crystal & space group & case & functional & ΔH$_{f}$ [eV per atom] & measured \\
\hline
K$_{2}$NaAlAs$_{2}$ & #72 & - & DFT (r2SCAN) & -0.73 & - \\
BaMgSi & #129 & - & DFT (r2SCAN) & -0.48 & - \\
LiPdCu & #99 & - & DFT (r2SCAN) & -0.22 & - \\
CoAsS & Pmn21 & - & r2SCAN+rVV10 & -0.52 & - \\
rhombohedral diantimony tritelluride & #166 & - & vdW-DF-cx & -0.12 & formation enthalpy = -56.5 kJ/mol (rhombohedral, 298 K) \\
vanadium hemicarbide & #164 & - & r2SCAN+rVV10 & -0.58 & V2C (phase not stated): formation enthalpy = -35.4 kcal/mol (298 K) \\
Hf$_{2}$ZnAl$_{5}$ & #55 & - & DFT (r2SCAN) & -0.42 & - \\
Bi$_{3}$SbTe$_{6}$ & #11 & - & hybrid DFT (HSE06) & -0.19 & - \\
Ba$_{15}$CdO$_{4}$F$_{24}$ & #8 & - & DFT (r2SCAN) & -3.79 & - \\
AgCuZnSiTe$_{4}$ & #82 & - & r2SCAN+rVV10 & -0.21 & - \\
Ag$_{2}$BeSnS$_{4}$ & #82 & - & HSE06+D3 & -0.54 & - \\
CoAl$_{24}$B$_{7}$N$_{32}$ & #1 & - & PBE0 & -1.22 & - \\
Ba$_{24}$W$_{6}$AsBrO$_{48}$ & #225 & without spin polarization & hybrid DFT (HSE06) & -2.44 & - \\
Mg$_{2}$SnN & #194 & - & DFT (r2SCAN) & -0.57 & - \\
Mg$_{3}$CdTe$_{4}$ & #215 & without spin polarization & r2SCAN+rVV10 & -0.90 & - \\
HoCl2F & C2/c & - & r2SCAN+rVV10 & -3.31 & - \\
Fe$_{5}$RhAl$_{6}$ & #10 & - & DFT (r2SCAN) & -0.35 & - \\
Hf$_{18}$Ti$_{9}$C$_{27}$N & #12 & without spin polarization & DFT (r2SCAN) & -0.99 & - \\
PbGe7 & P-43m & - & r2SCAN+rVV10 & 0.12 & - \\
Sn3O4 & P21/c & - & hybrid DFT (HSE06) & -1.43 & - \\
orthorhombic barium metaniobate & #20 & - & hybrid DFT (HSE06) & -2.95 & - \\
Sn15GeS32 & R-3m & - & r2SCANh & -0.47 & - \\
Zr4PSe5 & C2/m & - & r2SCAN+rVV10 & -1.58 & - \\
Cu3GeO4 & Cmcm & - & r2SCAN+rVV10 & -0.97 & - \\